Calculated properties

compound & symmetry & case & functional & remark & result \\
\hline
zirconium silicide (ZrSi$_{2}$) & Cmcm, no. 63 & Ga impurity, rich limits set by the pure elements or spontaneous vacancies, ignoring other compounds & PBEsol on r2SCAN geometries & the same calculation in r2SCAN missed its lab check & Zr-rich equilibrium activation enthalpy of diffusion via V_Si, with its most stable site as the zero of energy 1.29 eV; activation energy for Si-vacancy-mediated diffusion at equilibrium under Si-rich conditions, referenced to the most stable site 2.43 eV \\
ionizing electron–TiCl$_{3}$(OAc) collision in the gas phase that yields the TiCl$_{3}$ cation, a neutral OAc fragment and 2 free electrons & - & - & CCSD(T)//ωB97X-D3(BJ) & not checked against measurements; some of this molecule's thresholds have a large triples correction & thermodynamic threshold (T = 0 K) 13.18 eV \\
oxygen-vacancy–fluorine complex near the interface of an amorphous Al$_{2}$O$_{3}$ film on amorphous SiO$_{2}$ & - & 2.6 Å into the amorphous Al2O3 from interface 1 & HSE06 & one site in one model; this method missed its lab check & 27Al isotropic hyperfine interaction at the main spin-bearing atom, charge state 0 1299.5 MHz \\
TiB2 & P6/mmm & interstitial Mg & RPBE on r2SCAN geometries & not checked against measurements; may not be converged with the cell's size; it pushes an atom of B off its site & dissolution energy of Mg, referenced to bulk Mg 11.50 eV \\
amorphous In-Ga oxide (In:Ga = 1:1) & - & In atom (bonded to 5 O; 2.80 Å from the defect) at interstitial H (charge -1; as H on metal; nearest metals In at 1.7 Å, Ga at 2.7 Å, In at 2.8 Å, Ga at 2.8 Å and Ga at 3.4 Å) & LAK on r2SCAN geometries & such values missed their lab check, which had only other elements; a learned potential made the glass; usually not the lowest form at this charge & ¹¹⁵In C_Q 158 MHz \\
aqueous cleavage of the Ge-Ge bond of Ge(OGeH3)(GeH3)2-GeH3 (a cluster model of germanium under its native oxide) by water & - & 3 further explicit waters, in pure water, associative path & r2SCAN-D4/SMD//B3LYP-D4 & this method missed its lab check; in ωB97M-V/SMD it lies below a neighboring minimum, so is no barrier from that side & ΔG‡(TS1) vs. separated reactants (Ge–O formation + H transfer, 25 °C) 111.0 kJ/mol; Gibbs energy ΔG of transition state 3 (hydrogen transfer step) with respect to infinitely separated reactants at 25 °C 111.5 kJ/mol \\
splitting of surface-bound HCHO into surface-bound CH$_{2}$ and O on the ruthenium (0001) surface already carrying 1.9 cyclopentadienyl ligands per square nanometer & - & 1.59 nm² cell & harmonic transition-state theory on RPBE//rev-vdW-DF2 & - & log10 of the forward rate coefficient in s⁻¹ at 200 °C 3.9; log10 of the forward rate coefficient in s⁻¹ at 300 °C 5.5; log10 of the forward rate coefficient in s⁻¹ at 400 °C 6.7; 300 °C reverse rate constant per site at unit coverages, log10(k/s⁻¹) -2.0 \\
Nb & Im$\bar{3}$m, no. 229 & interstitial Ag (Ag$_\text{i}$) diffusion & optB86b-vdW on r2SCAN geometries & the same calculation in r2SCAN missed its lab check & maximum saddle-point energy along the path, referenced to the guest atom on a substitutional site 4.06 eV \\
perovskite CaTiO3 with 1 Bi for Ca and 1 K for Ca in 8 formula units & - & lowest arrangement found, stress-free, space group Pmm2, pseudocubic axes a ≤ b ≤ c & r2SCAN+rVV10 & not checked against measurements; functionals give different space groups & lattice parameter a 3.805 Å; lattice parameter b 3.844 Å; cell length c 3.904 Å; V per formula unit 57.09 Å3 \\
monoclinic HfO$_{2}$ & - & Ti$_\text{Hf}$–N$_\text{i}$ complex, net spin 0 μB at charge -1 and 1 μB at charge -2, in a metastable form at charge -1 & HSE06 & one charge is never the lowest (negative U); such energies were too low in their lab check & vertical emission energy for recombination of a conduction band electron with the defect in charge state -1 0.74 eV; vertical excitation energy from the defect level to the CBM, initial charge state -2 2.63 eV \\
CuAu-I ordered GaInAs$_{2}$ & - & Zn$_\text{Ga}$–H$_\text{i}$ complex, In and Ga in alternate (001) planes (the real alloy is mostly random), charge 0, Cs symmetry, local vibrational mode: the highest of 3, mainly a stretch of As-H & r2SCAN & - & H→D isotope shift of the defect's harmonic vibrational frequency -607.3 cm⁻¹; harmonic H/D frequency ratio with the defect's H replaced by D 1.406 \\
adsorbate-free Si(001)-(2×1) strained biaxially by −3.0% in the surface plane & - & reaction 2 As (top layer) → As2(g) + a dimer vacancy (desorption of a group V dimer) at the two atoms of one dimer (bare As and bare As), 2.22 nm² cell & HSE06-D3(BJ)//r2SCAN+rVV10 & not checked against measurements & ΔE$_{rxn}$ (separated products) 5.31 eV \\
a-SiOₓ (x = 1.5, Si$_{44}$O$_{66}$ model) & - & reaction Si-Si + HCl → Si-Cl + H-Si of one molecule with one Si-Si bond, at one 2.37 Å bond picked as typical, with the attacked Si bonded to 3 O and 1 Si, and the leaving Si to 2 O and 2 Si at angles of 99°, 109° and 117° to the bond & rev-vdW-DF2 on r2SCAN+rVV10 geometries & not checked against measurements; the glass is a bond-switching model & energy of the molecular precursor state relative to the gas-phase molecule plus the empty glass 0.86 eV \\
Si$_{3}$N$_{4}$/Al$_{0.25}$Ga$_{0.75}$N (polar faces) & - & N atom (bonded to 2 Al at 1.90 to 1.96 Å and 2 Ga at 1.92 to 1.95 Å; 2.3 Å from the defect's centre; 5.9 Å into the Al0.25Ga0.75N from the interface at the N face (000-1) of Al0.25Ga0.75N) at interstitial H (charge -1; 4.6 Å into the Al0.25Ga0.75N from the interface at the N face (000-1) of Al0.25Ga0.75N) in a stack & HSE06 & one small model of the interface & ground-state intrinsic atomic orbital charge q$_{IAO}$ of N -0.95 e \\
hexagonal La$_{2}$O$_{3}$ & P$\bar{3}$m1, no. 164 & Al$_\text{La}$, charge -1, spin 1/2, about Cs symmetry, nucleus: La with 7 O at 2.35 to 2.70 Å, 8.62 Å from the atom with the most spin & r2SCAN on HSE06 geometries & hardly checked against measurements for such a metal; the cell is far too small for this state; the orbital term is left out, and may be large; the isotropic part lacks core polarization & isotropic HFCC for lanthanum-139 13.0 MHz; lanthanum-139 axial hyperfine parameter b (with A∥ = a + 2b) -0.31 MHz \\
Pca2₁ Hf$_{0.5}$Zr$_{0.5}$O$_{2}$ with Y on 6.25% and Ta on 6.25% of the cation sites & - & clamped to the polar phase's (001) plane at +2% biaxial strain, in its own lowest orientation, one quasi-random Hf14Zr14Y2Ta2O64 cell & HSE06 on r2SCAN+rVV10 geometries & not checked against measurements & calculated energy gap (counting any defect levels) 5.33 eV \\